Calculated properties

perovskite LaRhO3(110) deposited on orthorhombic Si2N2O(100); r²SCAN+rVV10 with HSE06 band edges; VBM of LaRhO3 relative to Si2N2O 0.869 eV; CBM of LaRhO3 relative to Si2N2O -3.64 eV
hexagonal WS2(0001) deposited on tetragonal Sr2TiO4(001); r²SCAN+rVV10 with HSE06 band edges; VBM of WS2 relative to Sr2TiO4 -0.213 eV; CBM of WS2 relative to Sr2TiO4 -2.24 eV
tetragonal CaO2(001) deposited on hexagonal BN(0001); r²SCAN+rVV10 with HSE06 band edges; VBM of CaO2 relative to BN 0.127 eV; CBM of CaO2 relative to BN -0.280 eV
rhombohedral Ba2NF(10-14) deposited on half-Heusler LiAlSi(110); r²SCAN+rVV10 with HSE06 band edges; VBM of Ba2NF relative to LiAlSi -1.72 eV; CBM of Ba2NF relative to LiAlSi -0.340 eV
hexagonal Si3N4(11-20) deposited on hexagonal AlN(10-10); r²SCAN+rVV10 with HSE06 band edges; VBM of Si3N4 relative to AlN -0.426 eV; CBM of Si3N4 relative to AlN -0.280 eV
rhombohedral KSmS2(10-14) deposited on cubic ZnSe(110); r²SCAN+rVV10 with HSE06 band edges (remark: 4f levels left out); VBM of KSmS2 relative to ZnSe -0.235 eV; CBM of KSmS2 relative to ZnSe 0.515 eV
P-4m2 InGaSb2(001) [zincblende (100)] on Fd-3m Ge(100); r²SCAN+rVV10 with HSE06 band edges; VBM of InGaSb2 relative to Ge -0.137 eV; CBM of InGaSb2 relative to Ge -0.695 eV
hexagonal CdS(10-10) deposited on tetragonal LaCuOS(001); r²SCAN+rVV10 with HSE06 band edges; VBM of CdS relative to LaCuOS -1.39 eV; CBM of CdS relative to LaCuOS -2.05 eV
fluorite-type RaF2(111) deposited on cubic GaAs(111)A, coincidence cell 2; r²SCAN+rVV10 with HSE06 band edges; VBM of RaF2 relative to GaAs -4.61 eV; CBM of RaF2 relative to GaAs 1.89 eV
orthorhombic GeSe(100) deposited on cubic PbSe(110), coincidence cell 3; r²SCAN+rVV10 with HSE06 band edges; VBM of GeSe relative to PbSe 0.0589 eV; CBM of GeSe relative to PbSe 1.08 eV
Pm-3m CsBr(110) on P63/mmc MoSe2(0001); r²SCAN+rVV10 with HSE06 band edges; VBM of CsBr relative to MoSe2 -0.957 eV; CBM of CsBr relative to MoSe2 3.21 eV
tetragonal CdZnTe2(001) [zincblende (100)] deposited on tetragonal CaHI(001); r²SCAN+rVV10 with HSE06 band edges; VBM of CdZnTe2 relative to CaHI 1.54 eV; CBM of CdZnTe2 relative to CaHI -0.840 eV
cubic KCl(100) deposited on trigonal CaMg2As2(0001); r²SCAN+rVV10 with HSE06 band edges; VBM of KCl relative to CaMg2As2 -4.56 eV; CBM of KCl relative to CaMg2As2 0.196 eV
tetragonal BaMoO4(112) deposited on rhombohedral Ba3W2O9(11-23); r²SCAN+rVV10 with HSE06 band edges; VBM of BaMoO4 relative to Ba3W2O9 -0.727 eV; CBM of BaMoO4 relative to Ba3W2O9 -0.126 eV
orthorhombic PbBr2(001) deposited on rhombohedral Al2O3(01-12), coincidence cell 2; r²SCAN+rVV10 with HSE06 band edges; VBM of PbBr2 relative to Al2O3 1.42 eV; CBM of PbBr2 relative to Al2O3 -3.27 eV
orthorhombic SiSe2(110) deposited on orthorhombic BaSiO3(001); r²SCAN+rVV10 with HSE06 band edges; VBM of SiSe2 relative to BaSiO3 0.499 eV; CBM of SiSe2 relative to BaSiO3 -3.30 eV